Computed values

According to PBE0-D3(BJ), the gas-phase reaction CoI3 → CoI2 + I (remark: a ground state's spin is unsure) has an interatomic distance from cobalt to the iodine atom of the leaving ligand in the reactant of 2.548 Å, a Wiberg-Mayer bond order to the leaving group (total) of 0.44, a relaxed force constant of the dissociating bond of 93 N/m, a Q_Bader(L), L = leaving ligand, reactant geometry of -0.20 e and an electronic dissociation energy with fragments kept at their geometries in the reactant of 140 kJ/mol.